{"formula": "O4TiV(110) slab", "sg": "#51", "case": "6.6 Å film", "xc": "r2SCAN", "mean density of states in a window of roughly ±0.2 eV centred on EF [states/eV per atom]": 0.112, "spin polarization ratio near the Fermi energy [%]": 99.52, "largest single-site spin moment (m_max) [μB]": 1.418}
{"formula": "AgPt2Sc4Zn", "sg": "#166", "xc": "PBEsol", "mean density of states in a window of roughly ±0.2 eV centred on EF [states/eV per atom]": 0.659, "polycrystalline shear modulus in the Voigt-Reuss-Hill approximation [GPa]": 40.70, "VRH Young's modulus [GPa]": 109.7, "elastic constant C11 [GPa]": 182.9, "elastic constant C12 [GPa]": 93.68, "elastic constant C13 [GPa]": 84.72}
{"formula": "CrIr4", "case": "(110) surface slab, about 8 Å thick ({210} on the underlying cubic axes), with Ni for the outermost Ir", "xc": "PBEsol", "mean density of states in a window of roughly ±0.2 eV centred on EF [states/eV per atom]": 1.258, "spin polarization ratio near the Fermi energy [%]": 14.19, "largest single-site spin moment (m_max) [μB]": 1.171}
{"formula": "δ′-Ti2N", "sg": "I41/amd", "xc": "HISS", "mean density of states in a window of roughly ±0.2 eV centred on EF [states/eV per atom]": 0.282}
{"formula": "AgBaSn(100) slab", "sg": "#129", "case": "12.2 Å film", "xc": "BEEF-vdW", "remark": "doubtful", "mean density of states in a window of roughly ±0.2 eV centred on EF [states/eV per atom]": 0.566}
{"formula": "TaFeTe2", "sg": "P3m1", "xc": "PBEsol+SOC", "mean density of states in a window of roughly ±0.2 eV centred on EF [states/eV per atom]": 0.553, "largest single-site spin moment (m_max) [μB]": 0.816, "largest absolute orbital contribution to an atom's magnetic moment [μB]": 0.029}
{"formula": "C2OTi3(010) slab", "sg": "#12", "case": "9.1 Å film", "xc": "HSE06", "mean density of states in a window of roughly ±0.2 eV centred on EF [states/eV per atom]": 0.275}
{"formula": "AuSn5P4", "sg": "I4/mmm", "case": "(100) surface, 5.9 Å film", "xc": "HSEsol", "remark": "doubtful", "mean density of states in a window of roughly ±0.2 eV centred on EF [states/eV per atom]": 0.316}
{"formula": "NiRhRu4", "sg": "#156", "xc": "PBEsol", "mean density of states in a window of roughly ±0.2 eV centred on EF [states/eV per atom]": 1.023, "polycrystalline shear modulus in the Voigt-Reuss-Hill approximation [GPa]": 160.7, "VRH Young's modulus [GPa]": 411.8, "elastic constant C11 [GPa]": 560.5, "elastic constant C12 [GPa]": 197.3, "elastic constant C13 [GPa]": 185.5}
{"formula": "TaTiW(11-20) slab", "sg": "#156", "case": "4.5 Å film", "xc": "vdW-DF", "mean density of states in a window of roughly ±0.2 eV centred on EF [states/eV per atom]": 1.550}
{"formula": "CuNiP2Sr(100) slab", "sg": "#119", "case": "12.0 Å film", "xc": "PBEsol", "mean density of states in a window of roughly ±0.2 eV centred on EF [states/eV per atom]": 0.368}
{"formula": "Au2Ca2Zn(100) slab", "sg": "#127", "case": "11.0 Å film", "xc": "sX-LDA", "remark": "doubtful", "mean density of states in a window of roughly ±0.2 eV centred on EF [states/eV per atom]": 0.369}
{"formula": "CaIr2O6(10-11) slab", "sg": "#162", "case": "13.2 Å film", "xc": "PBEsol", "mean density of states in a window of roughly ±0.2 eV centred on EF [states/eV per atom]": 0.660, "spin polarization ratio near the Fermi energy [%]": 31.38, "largest single-site spin moment (m_max) [μB]": 0.542}
{"formula": "Al2BaPt(11-20) slab", "sg": "#160", "case": "6.5 Å film", "xc": "optB88-vdW", "remark": "doubtful", "mean density of states in a window of roughly ±0.2 eV centred on EF [states/eV per atom]": 0.793}
{"formula": "FeIr2Pd(11-20) slab", "sg": "#160", "case": "6.7 Å film", "xc": "r2SCAN", "mean density of states in a window of roughly ±0.2 eV centred on EF [states/eV per atom]": 0.916, "spin polarization ratio near the Fermi energy [%]": 23.15, "largest single-site spin moment (m_max) [μB]": 3.279}
{"formula": "Hf2RuRh", "sg": "P4/mmm", "case": "(110) surface, 6.8 Å film", "xc": "PBEsol", "mean density of states in a window of roughly ±0.2 eV centred on EF [states/eV per atom]": 0.589}